Simulation summary

Compound & Symmetry & System & Functional & Remark & Result \\
\hline
uncovered (0001) face of titanium & - & surface Ti atom (bonded to 10 Ti, and to Si of the adsorbate; 0.3 Å below the adsorbate-free surface's top heavy atom) beside the adsorbed product of the step SiH4 → SiH3* + H*, at a coverage of 0.84/nm² & r²SCAN+rVV10 & the product may have lower forms & shortest bond length Ti-Ti 2.67 Å; longest bond length Ti-Ti 3.69 Å; bond length Ti-Si (to the adsorbate) 2.54 Å \\
α-cristobalite SiO2(101) with 4.9 single silanols per nm² & - & band of the symmetric C-H stretch of CH3 bonded to Si (3 modes per cell) at the reacting site before the step O-SiMe3* + SiCl4 → O-SiCl3* + SiMe3Cl (earlier: SiMe3(NMe2) binds at O-H and loses NMe2 as HNMe2), 1.6 nm² cell & PBEsol & not checked against measurements; rough, from few k-points & infrared intensity (per cell, summed over both in-plane directions) 6.9 km/mol \\
indium(III) oxide (In$_{2}$O$_{3}$) & #206 & cubic bixbyite, relaxed uniaxial tension in the [111] direction & HSE06 on r²SCAN geometries & on a coarse k-mesh that may miss the band edges & band gap (at r2SCAN's highest stress) 2.14 eV \\
uncovered (110) face of molybdenum & - & C atom (bonded to 3 H and N; C-N 1.45 Å) of intact adsorbed Mo(NMe2)4, at a coverage of 0.89/nm² & r²SCAN+rVV10 & partly dissociated, with a bond stretched by over 18% & shortest bond length C-H 1.10 Å; longest bond length C-H 1.11 Å; height above the adsorbate-free surface's top heavy atom 4.7 Å \\